Computed values

Calculations on PaLaBa2O6 (Fm-3m, #225) with HSE06 yield a calculated VBM–CBM gap of 5.0 eV.
Calculations on LuBiCl6 (R-3) with HSE06 yield a calculated VBM–CBM gap of 4.6 eV.